Q: What does r²SCAN give for the fluorine-containing Σ = 3 (111)[1-10] symmetrical tilt (coherent twin) boundary in face-centred cubic Ir (on Ir sites, solute coverage 1.3 atoms/nm²)?
A: The nearest-neighbor F-Ir distance (shortest) is 2.38 Å, the q_Bader(F solute) is -0.67 e and the normal expansion relative to the clean grain boundary is -0.02 Å.